{"compound": "hexagonal CaSe", "space_group": "P63/mmc", "method": "r²SCAN", "volume per atom [Å3/atom]": 26}
{"compound": "monoclinic BrHORb2", "space_group": "P21/m", "system": "uniaxial ε_[001] = +1%, ε⊥ = 0", "method": "r²SCAN", "static k value": 6}
{"compound": "tetragonal AgPt2Sc", "space_group": "I4/mmm", "method": "HSE", "volume per atom [Å3/atom]": 16}
{"compound": "tetragonal Al2BaMg6", "space_group": "P4/mmm", "method": "PET-MAD-S 1.6 (machine-learned potential)", "volume per atom [Å3/atom]": 25}
{"compound": "Ta3Ga", "space_group": "Pm-3n", "method": "SG4", "calculated VBM–CBM gap [eV]": 0.0}
{"compound": "monoclinic CsInO4RbTl", "space_group": "P2/m", "method": "r²SCAN", "maximum zone-centre phonon frequency ω_max of the modelled cell [1/cm]": 471.4, "formation energy referenced to the P2/m phases of Rb2TlInO4 and Cs2TlInO4 [meV per atom]": 0.210}
{"compound": "beta-ZrSi", "space_group": "Cmcm", "method": "r²SCAN", "electronic DOS in a window of about ±0.2 eV centered on the Fermi energy [states/eV per atom]": 0.266, "⟨vF⟩ [10⁵ m/s]": 5.119, "Hill shear modulus [GPa]": 96.54, "E_VRH [GPa]": 238.2, "Voigt-Reuss-Hill Poisson ratio ν_VRH": 0.234, "polycrystalline longitudinal elastic wave velocity vl [km/s]": 7.029}
{"compound": "Sr2SnSe3", "space_group": "P-3m1", "method": "r²SCAN", "electron effective mass [m_0]": 0.27}